Computed values

[r2SCAN] intermetallic MnPd5 (space group No. 12) (remark: not the ground state): magnetic moment per atom = 0.95 μB/atom
[r2SCAN] intermetallic FeAl (0 1 0) surface (space group No. 74), film thickness 8.0 Å: E_vac − EF = 4.62 eV
[r2SCAN] intermetallic AuInSn (space group No. 12): elastic-constant Debye temperature TD = 127.7 K
[v2-sregTM] rubidium actinium osmium oxide (Rb2AcOsO6) (space group No. 225), chlorine at the oxygen position, 16.7% Cl-doped: DOS within ~0.4 eV of EF = 0.659 states/eV per atom
[r2SCAN] Cs2MnSnTe4 (space group Fddd), (001) surface, 19.0 Å film (remark: doubtful: it includes the strain energy of another functional's geometry): surface energy = 0.09 J m-2
[vdW-DF-C09] Cd2Ir2Al3Sn (space group Cm): DOS within ~0.4 eV of EF = 0.345 states/eV per atom
[r2SCAN] intermetallic TaWRu6 (space group No. 123), neutral tungsten-on-ruthenium antisite (next to 8 Ru, 2 Ta and 2 W), calculated in a cell of 32 atoms: DOS within ~0.4 eV of EF = 0.965 states/eV per atom
[DD-r2SCANH] cesium lead fluoride (CsPb2F5) (space group No. 139), neutral interstitial oxygen, calculated in a cell of 32 atoms: calculated largest eigenvalue gap in the neighborhood of the Fermi level = 4.886 eV, calculated E_LUMO − E_HOMO = 4.886 eV
[PBEsol] MgCdSSe (space group P3m1): volume = 25.4 Å³/atom
[r2SCAN] intermetallic Sc3Rh2In3 (space group No. 189): unit cell dimension a = 7.452 Å, length of lattice vector c = 3.288 Å, mass per unit volume = 7.194 g cm⁻³, mean nearest-neighbour distance = 2.827 Å, average distance between Sc and its 12 nearest neighbours = 3.040 Å
[r2SCAN] A15 AuTa3, platinum at the gold position, 1 in every 8 substituted: DOS within ~0.4 eV of EF = 1.040 states/eV per atom
[r2SCAN] Hf4InC2As (space group P-6m2): DOS within ~0.2 eV of EF = 0.364 states/eV per atom
[r2SCAN] ordered Ga0.375Al0.625P (space group No. 160), neutral aluminum-on-phosphorus antisite (site 7 of 8), 48-atom supercell, elemental reference states: formation energy = 4.47 eV
[r2SCAN+rVV10] scandium ruthenium cobalt phosphide (ScRuCoP2) (space group No. 119): volume = 13.5 Å³/atom
[HSE06] intermetallic In2Cu2Sn (0 0 1) surface (space group No. 15), film thickness 5.7 Å: DOS within ~0.2 eV of EF = 0.344 states/eV per atom
[r2SCAN] intermetallic Mg4RhCu3 (space group No. 123), neutral vacant copper site (site 1 of 3), 32-atom supercell, elemental reference states: formation energy = 0.40 eV
[r2SCAN] intermetallic Pd3Au2In2 (space group No. 166): unit cell dimension a = 4.560 Å, length of lattice vector c = 20.37 Å
[PBEsol] HMnOCl (space group Cmc21), Fe substituting for Mn, 1 in 8: calculated E_LUMO − E_HOMO = 0.214 eV
[MACE-MPA-0 (machine-learned potential)] intermetallic Co5Ni4Ag3 (space group No. 8): elastic-constant Debye temperature TD = 313.1 K
[PBEsol] Ni4Co8WTaTi2 (space group No. 42): volume = 11.3 Å³/atom
[r2SCAN+SOC] gold indium bismuth antimonide (Au3In3BiSb2) (space group No. 156) (remark: doubtful): DOS within ~0.4 eV of EF = 0.412 states/eV per atom
[AM05] intermetallic TaW2Mo (1 1 0) surface (space group No. 225), film thickness 6.7 Å: E_vac − EF = 4.45 eV
[GAM] intermetallic HfRh2Zn (space group No. 225), neutral vacant zinc site, calculated in a cell of 32 atoms: DOS within ~0.4 eV of EF = 0.250 states/eV per atom
[r2SCAN] intermetallic CoNi2Al2 (0 0 1) surface (space group No. 139), film thickness 7.2 Å: DOS within ~0.2 eV of EF = 0.677 states/eV per atom